SiO2 layer on the 4H-SiC(1-100) surface, interstitial C (charge +2; 0.9 Å into the 4H-SiC from the interface; nearest its centre are C at 0.0 Å, C at 1.5 Å and C at 1.5 Å) in a stack by PBEsol on HSE06 geometries (remark: atoms' shifts narrowly missed their lab check; one small model of the interface; includes a wider rearrangement of the stack; atoms move off their sites) -> defect-induced chemical shift of the silicon 2p binding energy (initial state, one atom, higher-valued of 2 environments at 3.1 Å from the defect centre) 1.49 eV, defect-induced chemical shift of the carbon 1s binding energy (initial state, one atom, lower-valued of 2 environments at 3.2 Å from the defect centre) 0.73 eV, defect-induced chemical shift of the carbon 1s binding energy (initial state, one atom, higher-valued of 2 environments at 3.2 Å from the defect centre) 1.02 eV
SiO2-on-silicon system with (001) substrate orientation, Si dangling bond (backed by two Si and one O) (charge +1; 1.7 Å into the Si from the interface; nearest its centre are Si at 0.0 Å, O at 1.6 Å and Si at 2.3 Å) in a stack by PBEsol on HSE06 geometries (remark: atoms' shifts narrowly missed their lab check; one small model of the interface) -> initial-state contribution to the defect-induced Si 2p binding-energy shift of an atom 0.0 Å from the defect's center 1.43 eV, initial-state contribution to the defect-induced O 1s binding-energy shift of an atom 1.6 Å from the defect's center 1.02 eV, initial-state contribution to the defect-induced Si 2p binding-energy shift ΔE_B, averaged over 2 atoms at a distance of 2.3 Å from the defect center 0.75 eV, initial-state contribution to the defect-induced Si 2p binding-energy shift of an atom 3.0 Å from the defect's center 0.53 eV, initial-state contribution to the defect-induced Si 2p binding-energy shift ΔE_B, averaged over 2 atoms at a distance of 3.3 Å from the defect center 0.54 eV, initial-state contribution to the defect-induced Si 2p binding-energy shift of an atom 3.7 Å from the defect's center 0.39 eV